Compound  System  Method  Remark  Thermochemical threshold energy at 0 K [eV]
gas-phase ion-pair formation e⁻ + TaMeCl4 → TaCl4⁺ + CH3⁻ + e⁻  -  B2GP-PLYP-D3(BJ)//ωB97X-D3(BJ)  not checked against measurements  9.46
gas-phase ion-pair formation e⁻ + Mo(C4H6)(CO)2 → Mo(CO)2⁻ + 1,3-C4H6⁺ + e⁻  ligand: butadiene  PBE0-D3(BJ)//ωB97X-D3(BJ)  not checked against measurements  10.45
Cl-loss channel forming MoO2(OH)⁻ in DEA to gaseous MoO2Cl(OH)  -  ωB97M-V//ωB97X-D3(BJ)  not checked against measurements  2.20
gas-phase dissociative electron attachment e⁻ + SiCl3(OPh) → SiCl2(OPh) + Cl⁻  -  ωB97M-V//ωB97X-D3(BJ)  not checked against measurements  1.31
H-loss channel forming Al(AsH3)⁻ in DEA to gaseous AlH(AsH3)  -  PBE0-D3(BJ)//ωB97X-D3(BJ)  not checked against measurements; the neutral has a lower form  2.19
gas-phase dissociative ionization e⁻ + SiCl3(OPh) → SiCl2(OPh)⁺ + Cl + 2 e⁻  -  ωB97M-V//ωB97X-D3(BJ)  not checked against measurements  12.03
the gas-phase dissociative ionization e⁻ + AlMe2Cl → AlMeCl⁺ + CH3 + 2 e⁻  -  CCSD(T)//ωB97X-D3(BJ)  not checked against measurements  10.49
ion-pair production in the gas phase (e + SiFClBrI → SiFClI⁺ + Br⁻ + e)  -  ωB97M-V//ωB97X-D3(BJ)  not checked against measurements  8.42
gas-phase reaction e + AuCl3 → AuCl2 + Cl⁺ + 2e  -  PBE0-D3(BJ)//ωB97X-D3(BJ)  not checked against measurements  14.23
gas-phase dissociative ionization e⁻ + GaMe2(iPr) → GaMe2 + iPr⁺ + 2 e⁻  -  B2GP-PLYP-D3(BJ)//ωB97X-D3(BJ)  not checked against measurements  10.14
gas-phase dissociative ionization e⁻ + YEtCl2 → YCl2⁺ + C2H5 + 2 e⁻  -  r2SCAN-D4//ωB97X-D3(BJ)  not checked against measurements  9.15
gas-phase ion-pair formation e⁻ + Si(NEt2) → Si⁻ + NEt2⁺ (rearranged) + e⁻  -  PBE0-D3(BJ)//ωB97X-D3(BJ)  not checked against measurements  7.54
gas-phase dissociative electron attachment e⁻ + HfCl2(OMe) → HfCl2 + OCH3⁻  -  PBE0-D3(BJ)//ωB97X-D3(BJ)  not checked against measurements  3.81
reaction W(C6H6)(CO)3(g) + e⁻ → W(C6H6)(CO)2(g) + CO⁺(g) + 2e⁻  -  r2SCAN-D4//ωB97X-D3(BJ)  not checked against measurements  16.72
dissociative ionization of gas-phase HfF2Cl2 by electron impact to give HfFCl2⁺ + F + 2e⁻  -  B2GP-PLYP-D3(BJ)//ωB97X-D3(BJ)  not checked against measurements  14.74
gas-phase DEA pathway of SiH3(NSi2H6) with SiH3⁻ as the ionic fragment and NSi2H6 as the neutral fragment  -  CCSD(T)//ωB97X-D3(BJ)  not checked against measurements  3.32
gas-phase dissociative electron attachment e⁻ + SnF4(SMe2) → SnF4⁻ + Me2S  -  r2SCAN-D4//ωB97X-D3(BJ)  not checked against measurements  -1.45
ion-pair production in the gas phase (e + AsFCl2 → AsFCl⁺ + Cl⁻ + e)  -  B2GP-PLYP-D3(BJ)//ωB97X-D3(BJ)  not checked against measurements  8.54
the gas-phase ion-pair formation e⁻ + GaCl(NMe2) → GaCl⁻ + NMe2⁺ + e⁻  -  r2SCAN-D4//ωB97X-D3(BJ)  not checked against measurements; a ground state's spin is unsure; the ion is taken intact, though it has a lower isomer  9.13
gas-phase dissociative ionization e⁻ + HfCpMe → HfCp + CH3⁺ + 2 e⁻  -  CCSD(T)//ωB97X-D3(BJ)  not checked against measurements; spin-contaminated  12.75
gas-phase dissociative ionization e⁻ + IrCp(C2Me2)(CO) → Ir(C2Me2)(CO)⁺ + Cp + 2 e⁻  C2Me2: 2-butyne  r2SCAN-D4//ωB97X-D3(BJ)  not checked against measurements  10.57
gas-phase dissociative ionization e⁻ + Rh(allyl)(CO)3 → Rh(allyl)(CO)2 + CO⁺ + 2 e⁻  -  PBE0-D3(BJ)//ωB97X-D3(BJ)  not checked against measurements  14.47
dissociative ionization of gas-phase NH2I by electron impact to give NHI⁺ + H + 2e⁻  -  B2GP-PLYP-D3(BJ)//ωB97X-D3(BJ)  not checked against measurements; a ground state's spin is unsure  13.49
the gas-phase dissociative electron attachment e⁻ + CHF2CHF2 → CHF2CF2⁻ + H  parent molecule: 1,1,2,2-tetrafluoroethane  r2SCAN-D4//ωB97X-D3(BJ)  not checked against measurements  2.76